Calculated properties

Crystal; Symmetry; System; Functional; Remark; Result
dissociation step *BH2OH → *BH2 + *OH on the (110) facet of Mo; -; -; harmonic transition-state theory on r²SCAN+rVV10//rev-vdW-DF2; the same calculation in rev-vdW-DF2 missed its lab check on barriers; "log10 of the forward rate coefficient in s⁻¹ at 200 °C 6.0; log10 of the forward rate coefficient in s⁻¹ at 300 °C 7.3; log10 of the forward rate coefficient in s⁻¹ at 400 °C 8.2; lg(k_rev/s⁻¹) at 300 °C, site-normalised, unit coverages 2.7; log10 of the reactive sticking probability at 300 °C 0.0"
amorphous InGaZnO4 cooled from the melt at 270 K/ps; -; "Ga atom (with a share of the trapped electrons; neighbours O at 1.90, 1.95 and 1.97 Å; nearest metal In at 2.76 Å; 1.08 Å from the defect) at an O vacancy (charge 0; the missing O was bonded to 2 In and 1 Ga; nearest metals Ga at 1.1 Å, In at 2.0 Å, In at 3.0 Å, Zn at 3.2 Å and In at 3.6 Å)"; LAK on r²SCAN geometries; "such values missed their lab check; a learned potential made the glass; includes a lasting rearrangement of the glass"; "⁷¹Ga quadrupolar coupling constant C_Q -24.5 MHz; quadrupolar asymmetry 0.52"
α-cristobalite SiO2(101) with single silanols (one OH per surface Si) at 4.9 per nm²; -; "reaction O-WCl4* + GeH4 → O-WHCl3* + GeH3Cl (ligand swap with a co-reactant; following O-H* + WCl5 → O-WCl4* + HCl; the grafted W is bonded to one O and one OH of the surface), 1.63 nm² simulation cell"; transition-state theory on HSE06-D3(BJ)//r²SCAN+rVV10 with a ωB97M-V cluster correction; not checked against measurements; "log10(rate/s⁻¹) per free site from the gas at 1 Torr, 100 °C -5.8; log10(rate/s⁻¹) per free site from the gas at 1 Torr, 200 °C -3.9; log10(rate/s⁻¹) per free site from the gas at 1 Torr, 300 °C -2.7; log10(rate/s⁻¹) per free site from the gas at 1 Torr, 400 °C -1.8; base-10 logarithm of the rate constant (s⁻¹) at 100 °C, with the adsorbed state as the initial state 0.3; base-10 logarithm of the rate constant (s⁻¹) at 200 °C, with the adsorbed state as the initial state 2.9"
Mg_4 on clean Ti-terminated TiN(111); -; most stable 3D or vertical isomer; DFT-PBEsol; the slab's magnetism may be an artefact; "smallest Mg-Mg separation within the cluster 3.01 Å; closest contact with a surface Ti atom 2.82 Å; Bader charge transfer from the cluster to the support (positive when the cluster loses electrons) 1.55 e; net spin magnetisation of the cluster by Hirshfeld partitioning 0.1 μB; adhesion energy relative to the free cluster frozen in its supported geometry (positive = bound) 5.73 eV"
reaction Ta(N(CH3)2)5(g) + SiH4(g) → Ta(N(CH3)2)4(SiH3)(g) + HN(CH3)2(g); -; -; transition-state theory with Eckart tunneling on ωB97M-V//ωB97X-D3(BJ); not checked against measurements; "common logarithm of the limiting high-pressure reaction probability per collision at 100 °C -22.0; common logarithm of the limiting high-pressure reaction probability per collision at 200 °C -18.4; common logarithm of the limiting high-pressure reaction probability per collision at 300 °C -15.9; common logarithm of the limiting high-pressure reaction probability per collision at 400 °C -14.2"
amorphous In-Ga-Zn-O (In:Ga:Zn = 4:2:3); -; mean spectrum of 8 random O atoms, no defects, quench #3, broadening = 1 eV, energy calibrated to expt. ZnO peak; LAK with a full core hole on r²SCAN geometries; "such values missed their lab check; a learned potential made the glass"; "onset energy of the oxygen K-edge NEXAFS spectrum at the 0.25 Mb level 532.01 eV; centroid energy of the O K-edge absorption spectrum between 528 and 548 eV 538.48 eV; photon energy hν of the single maximum in the O K-edge photoabsorption cross-section 534.5 eV"
HBr on clean monoclinic HfO2(-111); -; undissociated, 0.76 molecules/nm²; ωB97M-V//r²SCAN+rVV10; "not checked against measurements; at best metastable, as a reacted form is lower in r2SCAN+rVV10"; E_ads (negative for stable adsorption) -0.51 eV
the gas-phase dissociative electron attachment e⁻ + TiF2(NMe2)2 → TiF(NMe2)2 + F⁻; -; -; ωB97M-V//ωB97X-D3(BJ); not checked against measurements; minimum energy thermochemically required for the reaction at 0 K 2.65 eV
CH3F adsorbed on Mo/Si-terminated tetragonal MoSi2(110); -; -; r²SCAN+rVV10//rev-vdW-DF2; the same calculation in rev-vdW-DF2 missed its lab check on binding energies; "harmonic-oscillator adsorption free energy at 10 Pa, 200 °C 0.56 eV; harmonic-oscillator adsorption free energy at 10 Pa, 300 °C 0.76 eV; harmonic-oscillator adsorption free energy at 10 Pa, 400 °C 0.97 eV"
amorphous Ga2O3; -; O atom (bonded to 3 Ga at 1.85 to 1.98 Å) (the higher in coupling of 2 such), defect-free, quenched sample 3; DFT (r2SCAN); "such values missed their lab check; a learned potential made the glass"; "nuclear quadrupole coupling constant C_Q of ¹⁷O 3.86 MHz; quadrupolar asymmetry 0.78"
WCl5 adsorbed on β-Si3N4(0001) with 6.0 F and 6.0 NH per nm²; -; coverage 0.67 per nm², intact; rev-vdW-DF2//r²SCAN+rVV10; not checked against measurements; E_ads (negative for stable adsorption) -0.47 eV
missing O atom near the interface of amorphous HfO2 with amorphous InGaZnO4; -; a-InGaZnO4 side, 1.4 Å from interface 1, local coordination 1 Ga + 2 Zn; HISS; "one site in one model; a metastable level in HSE06; the glass itself may hold the carrier; includes a wider rearrangement of the stack; the carrier is trapped on other atoms nearby; not converged with the cell's size; the same calculation in HSE06 missed its lab check"; thermodynamic charge-state transition energy (+1/0) measured from the valence band top of amorphous InGaZnO4 3.18 eV
180-degree domain wall lying in (010) in ferroelectric Pca21 ZrO2; -; with the tetragonal pattern reversed and the polar layers in register, which is locally Pbca, strained across the polar axis by 0% along a and +1.5% along b; HSE06 on r²SCAN+rVV10 geometries; not checked against measurements; "DW energy 13.4 mJ/m²; energy barrier for rigid translation of the entire wall by one step, O crossing the cation plane 238.1 mJ/m²"
LaPdSb2; #129; r2SCAN lattice parameters and atomic positions; DFT (r2SCAN); without dispersion, so weakly bound layers or chains may lie too far apart; "ballistic conductance per unit area across the (001) plane 0.202 ×10¹⁵ S/m²; ballistic conductance per unit area across the (100) plane 0.508 ×10¹⁵ S/m²; ballistic conductance per unit area across the (110) plane 0.491 ×10¹⁵ S/m²; ballistic conductance per unit area across the (101) plane 0.472 ×10¹⁵ S/m²; ballistic conductance per unit area across the (111) plane 0.471 ×10¹⁵ S/m²"
dissociation of an isolated WH2F2 molecule into WHF2 and H⁻ upon capture of a free electron; -; -; PBE0-D3(BJ)//ωB97X-D3(BJ); "not checked against measurements; a ground state's spin is unsure"; minimum energy thermochemically required for the reaction at 0 K 2.29 eV
gaseous SbOCl⁻; -; doublet, anion of: chlorooxoantimony; ωB97X-D3(BJ); -; "Sb–O interatomic distance 1.837 Å; Sb–Cl interatomic distance 2.502 Å; chlorine–antimony–oxygen angle 104 degrees"
the reaction Ru(tmm)(CO)3* + O* → Ru(CO)3* + CH2C(CH2)CH2O* on Ru(0001) precovered with 10.1 O per nm²; -; 1.59 nm² cell, tmm: trimethylenemethane; RPBE//rev-vdW-DF2; "the barrier may be far too high, as the path may not begin at the reactant's lowest pose; the barrier may be too low, as DFT didn't follow the whole path; DFT didn't follow the whole path"; activation barrier with respect to the separately adsorbed reactants 2.25 eV
wz-ZnO with a cation-site Ca concentration of 8.33%; -; (0001) monodomain film, in-plane biaxial strain +2%, a single quasi-random Zn44Ca4O48 configuration; r²SCAN+rVV10; this method missed its lab check; clamped-film piezoelectric coefficient d33,f along the film normal 12.07 pm/V
Li2PtSb; #216; r2SCAN lattice parameters and atomic positions; LAK; -; average Fermi velocity 9.36 ×10⁵ m/s
gas-phase reaction Si(NHiPr)(NMe2)3 → Si(NH2)(NMe2)3 + propene; -; -; transition-state theory on PBE0-D3(BJ); not checked against measurements; "base-10 logarithm of the high-pressure limiting rate constant (in s⁻¹) at 200 °C -18.8; base-10 logarithm of the high-pressure limiting rate constant (in s⁻¹) at 300 °C -13.2; base-10 logarithm of the high-pressure limiting rate constant (in s⁻¹) at 400 °C -9.2"
gaseous WF5(NHtBu); -; name: (tert-butylamido)pentafluorotungsten; r²SCAN-D4//ωB97X-D3(BJ); not checked against measurements; "vertical ionization potential 9.97 eV; vertical electron affinity 1.80 eV; adiabatic electron affinity EA_ad 2.27 eV; anion VDE 2.68 eV"
(0001) face of wurtzite-structure ZnO after hydroxylation, carrying 5.6 OH bridges per nm²; -; "O atom (bonded to H and C, and to Zn of the surface; donating an H bond to O) of intact adsorbed acetic acid, surface concentration Γ = 0.92 nm⁻²"; r²SCAN on r²SCAN+rVV10 geometries; "the slab has an unscreened polarization field; at best metastable, as a reacted form is lower; a bond of the surface opens"; "Bader atomic charge q(O) in the electronic ground state -1.21 e; atoms-in-molecules (AIM) charge on O with the core vacancy present and its charge counted -0.77 e; screening electrons gained by the adsorbate with the core hole (Bader count, which overstates charge transfer) 0.30"
wurtzite AlN with O on 12.5% of the anion sites and compensating vacancies on 4.17% of the cation sites; -; stress-free, Al46N42O6 cell, single domain; DFT (LDA); the same calculation in r2SCAN+rVV10 missed its lab check; "33 component of the piezoelectric strain tensor d 6.7 pm/V; 31 component of the piezoelectric strain tensor d -3.1 pm/V; 15 component of the piezoelectric strain tensor d -3.4 pm/V; piezoelectric strain coefficient d33,f of a laterally clamped film, along c 4.72 pm/V"
reaction Ta(NH2)Cp(CO)* → Ta(NH2)(Cp)* + CO* on N-terminated ε-TaN(10-11); -; -; r²SCAN+rVV10//rev-vdW-DF2; this method puts whole depositions too far uphill; reaction energy for separately adsorbed reactants and products 0.88 eV